DFT results

Calculations on Ti4CN [I-4m2] with MACE-MPA-0 (machine-learned potential) yield a formation enthalpy of -0.99 eV atom⁻¹.